Compound & Space group & Case & Method & Remark & Result \\
\hline
orthorhombic Nb$_5$Ru & Cmmm, orthorhombic & under +4.5% shear between [001] and [100] & LDA & - & near-Fermi-level density of states (DOS, window half-width ≈ 0.2 eV) 0.783 states/eV per atom \\
BaPbAsCl & Pmm2 & - & LDA (VWN) & - & near-Fermi-level density of states (DOS, window half-width ≈ 0.2 eV) 0.307 states/eV per atom \\
cubic Ti$_3$GaC & Pm-3m, cubic & (001)-plane biaxial strain: +3%, cell clamped out of plane & PBEsol+SOC & - & near-Fermi-level density of states (DOS, window half-width ≈ 0.2 eV) 0.710 states/eV per atom \\
tetragonal WRu$_2$Ni$_3$Al$_4$ & P4mm, tetragonal & - & HSE06 & - & near-Fermi-level density of states (DOS, window half-width ≈ 0.2 eV) 0.365 states/eV per atom \\
LiPt3 & Pm-3m & on the lattice of ErPt3 & OFR2 & doubtful & near-Fermi-level density of states (DOS, window half-width ≈ 0.2 eV) 0.774 states/eV per atom; mean magnitude of the group velocity on the Fermi surface 4.082 10⁵ m/s \\
tetragonal Cu$_3$Ga$_2$Sb & P4/mmm, tetragonal & - & LDA & - & near-Fermi-level density of states (DOS, window half-width ≈ 0.2 eV) 0.383 states/eV per atom \\
Mn2Pd3Au3 & Pmmm & - & HSE06 & - & near-Fermi-level density of states (DOS, window half-width ≈ 0.2 eV) 0.201 states/eV per atom; spin polarisation of the electronic states near the Fermi level 41.02 %; largest atomic spin magnetic moment 4.536 Bohr magnetons \\
TiNi5 & Cmmm & +1.5% biaxial strain in the (001) plane & LDA & - & near-Fermi-level density of states (DOS, window half-width ≈ 0.2 eV) 1.049 states/eV per atom \\